First-principles data

Calculations on Hf₆NO (space group R3̄, No. 148) with OFR2 yield a density of states within about 0.4 eV of the Fermi energy of 0.524 states/eV per atom.

Calculations on Cd replacing Co in Heusler GaCo₂Fe (on 1 of 16 sublattice sites) with PBEsol+DMFT yield a long-time d-shell moment in the paramagnet (maximum over sites) of 2.582 Bohr magnetons and a max. d-shell μ_inst of 2.784 Bohr magnetons.